Calculated properties

[r2SCAN+rVV10] Sc-terminated ScB2 (11−21) covered by Ru (0001): work of separation = 3.38 J/m², work of adhesion (at most twice the metal's surface energy) = 3.38 J/m², contact angle = 88 degrees, spacing = 1.78 Å
[r2SCAN+rVV10] two-layer CoCl2O8 slab: work of separation = 0.192 J/m², shear stiffness = 54.2 GPa/nm, gap between the layers' outermost nuclei = 0.712 Å
[DFT-HSE06] InGaP2 (100) [zincblende (110)]/ZnSe (110) (remark: not checked against measurements): valence offset (film less substrate) = 0.61 eV, conduction offset (film less substrate) = 0.06 eV
[r2SCAN+rVV10] P4mm PbTiO3(100) on P21/c SrNb2O6(011): work of separation = 1.21 J/m², shortest distance across = 1.89 Å, interface dipole = 1.19 eV
[r2SCAN+rVV10 with HSE06 band edges] Pnma SrSnO3(010) on P21/c Ca3WO6(001): valence offset (film less substrate) = 0.14 eV, conduction offset (film less substrate) = -0.91 eV
[r2SCAN+rVV10] Au (111)/Bi2Ti4O11 (201) interface (remark: this method failed a lab check: work of separation): work of separation = 0.63 J/m²
[DFT-r2SCAN] largely disordered Lu3W on amorphous ZrO2 with 4.5 O/nm² between them (remark: a learned potential made the glass; this method failed its lab check): effective work function = 3.374 eV
[r2SCAN+rVV10] Cr3C (011)/Sc2Se3 (001) interface (remark: this method failed a lab check: work of separation): work of separation = 2.02 J/m²
[r2SCAN+rVV10] HfSiS–1L-BiOI interface: unrelaxed work of separation = 0.236 J/m², spacing = 3.481 Å, work function of the contact = 4.783 eV, change of vacuum level on adding the sheet = -0.048 eV
[r2SCAN+rVV10] Ra (100)/triclinic HfZrO4 (001) [baddeleyite (001)] interface: shortest distance across = 2.65 Å, interface dipole = -1.14 eV
[r2SCAN+rVV10 with HSE06 band edges] Pnma Sr2Si(100) on Pnma SrIn2O4(001): valence offset (film less substrate) = 3.63 eV, conduction offset (film less substrate) = 0.93 eV
[a dielectric-dependent hybrid + spin-orbit coupling] Sr0.5Ba0.5HfO3/LaY0.5Al0.5O3 heterostructure (substrate: Sr0.5Ba0.5HfO3(001)) (remark: this method failed a lab check: barrier for electrons): electron barrier from the first layer into the second = 0.980 eV
[DFT-r2SCAN] crystalline VWC2 on an amorphous HfO2 substrate, with 4.5 interfacial O atoms per nm² (remark: a learned potential made the glass): work function of the parted electrode = 5.395 eV
[r2SCAN+rVV10 with HSE06 band edges] P-42m AgIn5Se8(001) on P-4m2 InGaP2(100) [zincblende (110)]: valence offset (film less substrate) = -0.38 eV, conduction offset (film less substrate) = -0.97 eV
[r2SCAN+rVV10] R-3 CaSnF6(01-12) on P-3m1 CaZn2P2(10-11): work of separation = 0.39 J/m², shortest distance across = 2.21 Å, interface dipole = 0.27 eV
[r2SCAN+rVV10 with HSE06 band edges] BaO-terminated BaSnO3 (001) covered by Rh (001): electron barrier = -0.15 eV